ML NbOBr₂ (structure type: NbOI₂) (at +4% strain along the metal-oxygen chain axis with the other axis held, relaxed from a polar start) was studied in PBEsol (remark: not checked against measurements), where its absolute VBM position (referenced to the vacuum above) equals -5.617 eV and its E_CBM − E_vac (top side) equals -4.492 eV.
the gas-phase dissociative ionization e⁻ + tfac → CH3C(O)CHCO⁺ + CF3 + 2 e⁻ (parent molecule: the neutral radical of the trifluoroacetylacetonato ligand) was studied in B2GP-PLYP-D3(BJ)//ωB97X-D3(BJ) (remark: not checked against measurements), where its thermochemical threshold at 0 K equals 10.52 eV.
Within TASK, V_N near the interface of SiO₂ and Si₃N₄, with SiO₂ on top (3-coordinated site (all Si) in amorphous Si₃N₄, 6.2 Å away from interface 2) (remark: one site in one model; a metastable level in HSE06; the same calculation in HSE06 missed its lab check) is found to have an ε(-1/-2) − E_VBM, a-Si₃N₄ of 2.74 eV and an ε(-2/-3) − E_VBM, a-Si₃N₄ of 2.88 eV.
Within rev-vdW-DF2, CHCHO* dissociation to C₂H₂* + O* at the (101̄5) surface of ruthenium is found to have a C–O distance in the transition state, breaking bond of 1.82 Å, a magnitude of the TS imaginary frequency with the slab atoms held fixed of 480 1/cm, a net Bader charge of the adsorbate at the transition state of -1.09 e and a ΔE_ZPE‡ for the forward reaction of -0.07 eV.
Within transition-state theory on ωB97M-V//r2SCAN+rVV10, (dimethylamino)trimethylsilane adsorbed on β-Si₃N₄(0001) (surface coverage per nm²: 6.0 Cl, 6.0 NH) (in-plane cell area 1.50 nm², pressure of the gas 10 Pa) (remark: not checked against measurements) is found to have a log10 of the equilibrium fractional coverage by the intact molecule at 250 °C, ignoring reactions of -8.6.
Within r2SCAN + a Boltzmann size-effect model, ScOs2 (space group P63/mmc) ((11-20) top surface, current in that plane and perpendicular to [0001], single crystal with fully diffuse surfaces) (remark: not checked against measurements; its bulk resistivity comes from a calculation that missed its lab check; the mean free path is too short for Boltzmann transport to be reliable) is found to have a thin-film resistivity at 295 K and 5 nm thickness of 122 uOhm cm, a thin-film resistivity at 295 K and 10 nm thickness of 112 uOhm cm and a thin-film resistivity at 295 K and 20 nm thickness of 108 uOhm cm.
Within HSE06 on r2SCAN geometries, an O atom (bonded to 2 In and 1 Zn; 3.50 Å from the defect) at an O vacancy holding two H (charge 0; as two H on metals; the missing O was bonded to 2 In and 2 Zn; nearest metals In at 1.9 Å, In at 2.2 Å, Zn at 2.3 Å, Zn at 2.3 Å and Ga at 3.4 Å) in amorphous InGaZnO4 of low density (5.24 g/cm³) (remark: such values missed their lab check; a learned potential made the glass) is found to have a ¹⁷O QCC (C_Q) of 5.50 MHz.
The (100) surface of RhAl (space group Pm-3m) (outer planes as cut: Rh/Al/Rh/Al at depths of 0.0/1.5/3.0/4.5 Å) was studied in r2SCAN+rVV10//rev-vdW-DF2 (remark: not checked against measurements), where its surface formation energy (at mid-range chemical potentials) equals 3.44 J m-2.